B1WC run on SrFeBi₂O₆ [No. 146] (remark: doubtful: the step to a band edge, which was taken from another method's bands, may not hold here) finished: calculated band gap = 0.62 eV
r2SCAN run on MoAl₂ [No. 139], using the CoAl₂ cell parameters finished: mean distance to the nearest neighbour = 2.531 Å, mean distance from the Mo site to its 8 nearest neighbours = 2.531 Å
CHGNet 0.3.0 (machine-learned potential) run on UIr₂Ge₂ [No. 139], +3% biaxial strain in (001), no Poisson relaxation (remark: not the ground state) finished: lowest optical phonon at the zone centre (negative if imaginary) = -37.68 cm⁻¹
v2-sregTM run on PdAu₄Ag₃ [No. 139], under biaxial strain of +2.4% in the (001) plane finished: calculated band gap = 0.00 eV
HSE06 run on YAuOTe [No. 67], using the YAuOSe cell parameters finished: mean distance to the nearest neighbour = 2.414 Å, mean distance from the Te site to its 2 nearest neighbours = 2.591 Å
MACE-MPA-0 (machine-learned potential) run on Co₅Pd [No. 164] finished: shear modulus (Hill average) = 94.19 GPa, Young's modulus (Hill average) = 241.9 GPa, elastic constant C11 = 336.7 GPa, elastic constant C12 = 132.2 GPa, elastic constant C13 = 95.26 GPa, elastic constant C33 = 361.0 GPa
HSE06 run on plutonium diselenide [No. 129], +1.5% biaxial strain in (001), no Poisson relaxation finished: density of states within about 0.2 eV of the Fermi level = 0.160 states/eV per atom, spin polarisation near the Fermi level = 18.36 %, largest spin moment on one atom = 4.791 μB
PET-MAD-S 1.6+D3(BJ) (machine-learned potential) run on Tl₃Ga₃Se₄Te₂ [No. 8] finished: bulk modulus = 27 GPa